{"formula": "orthorhombic YTaO4 (yttrium orthotantalate)", "sg": "Cmc21, #36", "xc": "GGA-PBEsol", "elastic Debye temperature [K]": 444.6}
{"formula": "tetragonal BaTiRuAs2", "sg": "I-4m2, #119", "xc": "GGA-PBEsol", "volume [Å³/atom]": 21}
{"formula": "NbRh", "sg": "P4/mmm", "case": "+2.4% shear strain between [100] and [001]", "xc": "r²SCAN", "remark": "without LO-TO splitting", "highest zone-center phonon frequency [cm-1]": 220}
{"formula": "tetragonal ZrAu5P", "sg": "P4/mmm, #123", "xc": "r²SCAN", "density [g/cm³]": 14.05, "mean distance to the nearest neighbour [Å]": 2.752, "lattice constant a [Å]": 4.185, "lattice constant c [Å]": 7.471, "mean distance from the Au site to its first shell of neighbours [Å]": 2.839}
{"formula": "rhombohedral GaAl6P7", "sg": "R3m, #160", "case": "in the GaAl6As7 lattice", "xc": "LDA", "calculated band gap [eV]": 1.6}
{"formula": "3R-tantalum disulphide", "case": "(0001) biaxial strain, ε = +2%", "xc": "LDA", "density of states within about 0.2 eV of the Fermi level [states/eV per atom]": 0.852, "mean Fermi velocity [10⁵ m/s]": 2.443}
{"formula": "rhombohedral Sc2NS", "sg": "R-3m, #166", "xc": "LDA", "density of states within about 0.4 eV of the Fermi level [states/eV per atom]": 0.331}
{"formula": "rhombohedral TaIrCoAl", "sg": "R3m, #160", "case": "(110) biaxial strain, ε = -3%", "xc": "r²SCAN", "volume [Å³/atom]": 14}
{"formula": "orthorhombic KRb3Cl4F4", "sg": "Amm2, #38", "xc": "LDA", "calculated band gap [eV]": 2.7}
{"formula": "rhombohedral Ca2Cu3Sb", "sg": "R-3m, #166", "xc": "HISS+SOC", "calculated band gap [eV]": 0.0}
{"formula": "tetragonal MgCd2HgS4", "sg": "I-42m, #121", "case": "under biaxial strain of +1% in the (001) plane, other dimensions fixed", "xc": "mBEEF", "energy relative to the unstrained cell [meV/atom]": 1.337, "mean in-plane stress, positive in tension [GPa]": 1.151}
{"formula": "monoclinic KICl", "sg": "Cm, #8", "xc": "GGA-PBEsol", "remark": "without LO-TO splitting", "highest zone-center phonon frequency [cm-1]": 275}
{"formula": "monoclinic NiTi", "sg": "P21/m, #11", "xc": "HSE", "density of states within about 0.2 eV of the Fermi level [states/eV per atom]": 0.261, "mean Fermi velocity [10⁵ m/s]": 4.133}
{"formula": "cubic Hf2MoCu", "sg": "Fm-3m, #225", "case": "in the Hf2MoPd lattice", "xc": "LDA", "calculated band gap [eV]": 0.0}
{"formula": "cubic SrCaAuSb", "sg": "F-43m, #216", "xc": "HSE", "lowest optical phonon at the zone centre (negative if imaginary) [cm⁻¹]": 46.62}
{"formula": "Li2O", "sg": "Pnma", "case": "+1.6% uniaxial strain along [100]", "xc": "LDA", "calculated smallest direct gap [eV]": 5.852}
{"formula": "orthorhombic La2AuAg3", "sg": "Pmm2, #25", "case": "under 4 GPa", "xc": "r²SCAN", "lattice constant a [Å]": 3.537, "lattice constant b [Å]": 4.754, "lattice constant c [Å]": 8.240, "density [g/cm³]": 9.568, "mean distance to the nearest neighbour [Å]": 2.898, "shortest distance from La to its first shell of neighbours [Å]": 3.218}
{"formula": "orthorhombic In5As2PSO2", "sg": "Pmm2, #25", "xc": "r²SCAN", "remark": "doubtful: the cell and its end members may not have kept one structure", "energy of mixing from In5As3SO2 and In5P3SO2 in the Pmm2 structure [meV/atom]": 2.229}
{"formula": "tetragonal Zn4In3HgAl4", "sg": "I4mm, #107", "xc": "HSE", "remark": "doubtful: it includes the strain energy of another functional's geometry", "energy of mixing from ZnInAl and ZnHgAl in the P4/nmm structure [meV/atom]": 0.372}
{"formula": "cubic ZrIr2Zn", "sg": "Fm-3m, #225", "case": "in the ZrCu2Zn lattice", "xc": "rSCAN", "calculated band gap [eV]": 0.0}
{"formula": "cubic Mg6SnO8", "sg": "Fm-3m, #225", "xc": "GGA-PBEsol", "remark": "without LO-TO splitting", "highest zone-center phonon frequency [cm-1]": 608}
{"formula": "B27-titanium monoboride", "xc": "LDA", "density of states within about 0.2 eV of the Fermi level [states/eV per atom]": 0.507}
{"formula": "orthorhombic Ti3InO", "sg": "Cmmm, #65", "xc": "MACE-MPA-0 (machine-learned potential)", "volume [Å³/atom]": 15}
{"formula": "SrMg2AsSb", "sg": "P3m1", "xc": "GW (G0W0 from HSE06)", "calculated smallest direct gap [eV]": 2.067}